SCAN predicts that Ag substituting for Ca (4-fold site) in Ca2Sn in Pnma (1 in 16) (remark: doubtful: it includes the strain energy of another functional's geometry) has an energy of substitution of 0.88 eV.
DFT (PBEsol) gives Cr substituting for W (Cr_W) in hP12-WB2 in P63/mmc (1 out of 16) an energy of substitution of -0.14 eV.
PET-MAD-S 1.6 (machine-learned potential) predicts that Ga substituting for Zn (Ga_Zn) in ZnGePAs in R3m (1 out of 7) has an energy of substitution of -0.27 eV.
DFT-LDA gives Si substituting for Ga (Si_Ga) (site 1 of 3) in ordered Ga0.75Al0.25N in Pm (1 out of 12) (remark: doubtful: it includes the strain energy of another functional's geometry) an energy of substitution of 0.29 eV.
DFT (r2SCAN) gives Mn substituting for Hf (Mn_Hf) in Ta2HfC3 in I4/mmm (1 out of 5) an energy of substitution of 3.90 eV.
DFT-LDA gives Te substituting for Br (Te_Br) in a sheet of NiBr2 (1 out of 24) (remark: doubtful: it includes the strain energy of another functional's geometry) an energy of substitution of 1.74 eV.
PET-OMat-S (machine-learned potential) gives Al substituting for Hg in Cd3HgS2Se2 in Pm (1 in 4) an energy of substitution of -1.58 eV.
SevenNet-0 (machine-learned potential) predicts that Cd substituting for Al (Cd_Al) in ordered Al0.5In0.5GaO3 in R3 (1 out of 4) has an energy of substitution of 6.43 eV.
MACE-MPA-0 (machine-learned potential) predicts that Ni substituting for Co (Ni_Co) in Co4NbTi in F-43m (1 out of 16) has an energy of substitution of -0.09 eV.
DFT (PBEsol) predicts that S substituting for As (S_As) (site 3 of 3) in ordered GaAs0.5Sb0.5 in P3m1 (1 out of 9) (remark: doubtful) has an energy of substitution of 0.11 eV.
vdW-DF-C09 predicts that Ge substituting for Si (Ge_Si) in alpha-quartz SiO2 (1 out of 9) (remark: doubtful: it includes the strain energy of another functional's geometry) has an energy of substitution of 3.71 eV.
DFT (r2SCAN) gives Si substituting for Al (Si_Al) (5-fold site) in Al3AgLa in I4mm (1 out of 27) (remark: doubtful) an energy of substitution of -0.12 eV.